First-principles data

According to PBEsol, K₂TaNbSe₆ (potassium tantalum niobium selenide) (Pmm2, #25) (remark: doubtful: it includes the strain energy of another functional's geometry) has an energy of formation of -0.73 eV per atom.
At the PBE level, Sr₂CuWO₆ (strontium copper tungsten oxide) (Fm3̄m, #225) (remark: doubtful: it includes the strain energy of another functional's geometry) shows an energy of formation of -2.20 eV per atom.
According to PBEsol, YScInN₃ (yttrium scandium indium nitride) (P3m1, #156) has an energy of formation of -1.23 eV per atom.
According to r2SCAN, SnPtS₂Te₂ (Cm, #8) (remark: doubtful: it includes the strain energy of another functional's geometry) has an energy of formation of -0.34 eV per atom.
At the SevenNet-0 (machine-learned potential) level, BaCaHf₂O₆ (barium calcium hafnium oxide) (Fm3̄m, #225) shows an energy of formation of -3.35 eV per atom.
At the PBE level, PdHgP₄ (palladium mercury phosphide) (Pc, #7) (remark: doubtful: it includes the strain energy of another functional's geometry) shows an energy of formation of -0.04 eV per atom.
According to PBE, Nd₂Ni₂Cd intermetallic (P4/mbm, #127) has an energy of formation of -0.36 eV per atom.
At the r2SCAN level, Si₃C₂Ge (P3m1, #156) shows an energy of formation of 0.18 eV per atom.
According to SevenNet-0 (machine-learned potential), AgThCuS₃ (silver thorium copper sulfide) (Cmcm, #63) has an energy of formation of -1.00 eV per atom.
According to r2SCAN, Si4C (Imma) (remark: doubtful: it includes the strain energy of another functional's geometry) has an energy of formation of 0.49 eV per atom.
According to vdW-DF-C09, Mg2SnSiN4 (I-4) (remark: doubtful: it includes the strain energy of another functional's geometry) has an energy of formation of -1.01 eV per atom.
According to PBEsol, TiVCu3Pb3 (P4mm) has an energy of formation of 0.28 eV per atom.